crystal  space group  method  enthalpy of formation [eV/atom]
V₂O₂F  C2/c  r2SCAN meta-GGA  -2.67
Zr₂CuZn₃  P6/mmm  r2SCAN meta-GGA  -0.28
NiMnO₂(OH)₂  P2₁/c  r2SCAN+rVV10  -1.51
Cs₂CoSiO₄  I-4  r2SCAN meta-GGA  -2.14